Formula; Case; Method; Remark; Result
the Ir adatom on fcc Ir(210); in a larger cell of 180 sites, ideal cut; DFT (PBEsol); "not checked against measurements; this ideal face wouldn't be stable in equilibrium"; energy of formation, E_f, measured from the bulk -0.23 eV
CCHCHCHC(ads) → CCHCCHC(ads) + H(ads) on TiSi(210) (Si termination, b < c < a setting); -; rev-vdW-DF2; -; "C-H separation at the saddle point for the dissociating bond 1.56 Å; ν‡ (magnitude of the imaginary frequency, fixed slab) 1025 1/cm; Bader charge on the adsorbate in the transition state (net) -3.15 e; ZPE difference between transition state and initial state -0.22 eV"
sapphire (Al2O3); Mn replacing Al (Mn(Al)), charge -1, spin 5/2, about C3 symmetry, nucleus: Al with 6 O at 1.85 to 1.99 Å, 3.41 Å from the atom with the most spin, mean of 3 alike; r2SCAN on HSE06 geometries; the isotropic part lacks core polarization; "²⁷Al isotropic hyperfine coupling constant 1.77 MHz; axial part b of the aluminum-27 hyperfine interaction (A∥ = A_iso + 2b) 0.57 MHz"
S substituting for Si at the (211) twin boundary in C11b MoSi2; one solute atom per 0.85 nm²; DFT (PBEsol); not checked against measurements; energy change on moving the solute from a substitutional site in bulk MoSi2 to the most stable segregation site -0.98 eV
clean Mo(110); N atom (bonded to 2 C and Zr) of intact adsorbed Zr(NEtMe)4, coverage 0.65 per nm²; r2SCAN ΔSCF on r2SCAN+rVV10 geometries; "its lab check passed, but had no case like this; the hole is probably overscreened in this small cell; a charge-transfer final state, so the main line may lie higher"; N 1s binding energy (referenced to the Fermi level, calibrated to one measured line) 398.03 eV
amorphous indium gallium zinc oxide with an atomic ratio of In:Ga:Zn = 3:2:1; random O atom, defect-free; r2SCAN with a full core hole; "such values missed their lab check; a learned potential made the glass"; "center of gravity of the O K-edge absorption from 528 to 548 eV (mean of the 4 sites coordinated to 2 In, 1 Ga and 1 Zn, with 1 eV broadening, energy scale calibrated to the measured ZnO peak) 538.48 eV; E_centroid (O K-edge XAS, 528–548 eV, 1 eV broadening, calibrated to expt. ZnO peak, avg. of the 3 sites bonded to 2 In + 1 Zn) 538.33 eV; E_centroid (O K-edge XAS, 528–548 eV, 1 eV broadening, calibrated to expt. ZnO peak, avg. of the 7 sites bonded to 3 In + 1 Ga) 538.56 eV; E_centroid (O K-edge XAS, 528–548 eV, 1 eV broadening, calibrated to expt. ZnO peak, avg. of the 5 sites bonded to 3 In + 1 Zn) 538.25 eV; center of gravity of the O K-edge absorption from 528 to 548 eV (mean of the 5 sites coordinated to 4 In, 1 eV broadening, energy scale calibrated to the measured ZnO peak) 538.44 eV; E_centroid (O K-edge XAS, 528–548 eV, 1 eV broadening, calibrated to expt. ZnO peak, avg. of the 3 sites bonded to 1 In + 2 Ga) 538.94 eV"
surface step Al(CH3)3(ads) → Al(CH3)2(ads) + CH3(ads) on Al/Rh-terminated RhAl(110) with a preadsorbed CH2CHCH2 coverage of 3.0 nm⁻²; 1.01 nm² cell; RPBE//rev-vdW-DF2; "the barrier may be too high, as the path starts above the reactants' lowest state; the saddle has no imaginary mode on a rigid slab; the layer rearranges into a higher form than its reference, and a lower one may exist"; "activation barrier for the back reaction starting from separately adsorbed products 1.54 eV; ETS relative to the gas-phase reactant 1.28 eV"
α-cristobalite SiO2(101) surface with 4.9 single silanol groups/nm²; "reaction Ge-O-H* + AlMe3 → Ge-O-AlMe2* + CH4 (next cycle's ligand exchange; following O-H* + GeCl4 → O-GeCl3* + HCl and then O-GeCl3* + H2O → O-GeCl2(OH)* + HCl and then O-GeCl2(OH)* + H2O → O-GeCl(OH)2* + HCl and then O-GeCl(OH)2* + H2O → O-Ge(OH)3* + HCl; the grafted Ge is bonded to one O of the surface), 1.63 nm² cell"; RPBE//r2SCAN+rVV10; not checked against measurements; "adsorption energy E_ads of the reactant (negative = exothermic) -0.31 eV; energy of the separated products relative to the separated reactants -1.54 eV; energy of the separated products relative to the separated reactants for the best site identified -1.88 eV; E(adsorbed products before desorption) − E(separated reactants) -1.33 eV; desorption energy of the gaseous byproduct -0.22 eV"